First-principles data

HSE06 hybrid DFT run on tetragonal GeSiC2 in I-42d, #122 finished: calculated band gap = 2.35 eV
HSE06 hybrid DFT run on monoclinic Sr3WO6 in P21/c, #14 finished: calculated band gap = 4.55 eV
DD-r2SCANH with spin-orbit coupling run on tetragonal Pb2Th5O12 in I4/mmm, #139 finished: calculated band gap = 4.09 eV
HSE06 hybrid DFT run on trigonal NaScZr2Se6 in P-31m, #162 finished: calculated band gap = 1.41 eV